DFT results

We ran rVV10 on C₃HFTe₃ (space group P2₁/c) (at 4 GPa) and found that its volume is 17.3 Å³/atom.
We ran SevenNet-l3i5 (machine-learned potential) on Ag₃CuSe₂ (space group R32) and found that its single-crystal elastic constant C44 is 4.83 GPa, its Poisson's ratio (Voigt–Reuss–Hill average) is 0.394, its aggregate compressional wave velocity VP is 2.734 km s⁻¹, its vt (polycrystal) is 1.143 km s⁻¹ and its elastic Debye temperature θD is 137.4 K.
We ran HSE03 on Mn₃ZnGe₂ (space group P6/mmm) and found that its magnetization M is 1.45 μB/atom.
We ran SOGGA on ScSe₃ (space group Cmcm) and found that its density of states within about 0.2 eV of the Fermi energy is 0.199 states/eV per atom.